Calculated properties

- aqueous [MnCl3(OH)]²⁻ ion, tetrahedral, sextet: B3LYP-D4/C-PCM with 12 explicit outer waters average Mn–Cl bond length 2.423 Å, average Mn–OH bond length 2.008 Å, number of solute–outer water hydrogen bonds with the solute as donor 1, number of hydrogen bonds accepted from outer-sphere water molecules 8